Simulation summary

PBEsol predicts that Ru<sub>2</sub>RhPt (P2/m, monoclinic) has a formation energy of 0.06 eV/atom. LDA gives Pd<sub>5</sub>AuAg<sub>2</sub> (P2/m, monoclinic) a computed band gap of 0.00 eV. HSE06 predicts that Li4AgAu3S4 (C2/m) has a lowest optical phonon at the zone centre (negative if imaginary) of 28.44 cm⁻¹. r2SCAN predicts that ordered Mg<sub>0.75</sub>Zn<sub>0.25</sub>O (R-3m, rhombohedral) has an electron effective mass of 0.37 m_e.